Computed values

monoclinic HfTiSe4 in No. 10, conduction-band electrons
functional: HSE06 + SOC
max. power factor/τ (T = 300 K): 22 ×10¹⁰ W/(m K² s)
max. power factor/τ (T = 600 K): 62 ×10¹⁰ W/(m K² s)
max. power factor/τ (T = 900 K): 94 ×10¹⁰ W/(m K² s)

orthorhombic Hg(NH2)Cl in No. 51, conduction-band electrons
functional: r²SCAN + SOC
max. power factor/τ (T = 300 K): 3.4 ×10¹⁰ W/(m K² s)
max. power factor/τ (T = 600 K): 9.3 ×10¹⁰ W/(m K² s)
max. power factor/τ (T = 900 K): 16 ×10¹⁰ W/(m K² s)

monoclinic PtSnSe4 in No. 10, conduction-band electrons
functional: r²SCAN + SOC
remark: The undoped crystal's own electrons and holes change the coefficient by 10 μV/K or more up to 10¹⁸ per cm³ at 600 K and up to 10¹⁹ at 900 K, and the second set's often at heavier doping and lower temperature too. Those values hang on the gap, and on giving electrons and holes the same relaxation time. r2SCAN usually makes a gap too narrow. HSE06 gives these bands a gap of 0.86 eV
max. power factor/τ (T = 300 K): 27 ×10¹⁰ W/(m K² s)
max. power factor/τ (T = 600 K): 60 ×10¹⁰ W/(m K² s)
max. power factor/τ (T = 900 K): 85 ×10¹⁰ W/(m K² s)

tetragonal Al2GeS in No. 122, holes
functional: HSE06 + SOC
max. power factor/τ (T = 300 K): 33 ×10¹⁰ W/(m K² s)
max. power factor/τ (T = 600 K): 71 ×10¹⁰ W/(m K² s)
max. power factor/τ (T = 900 K): 92 ×10¹⁰ W/(m K² s)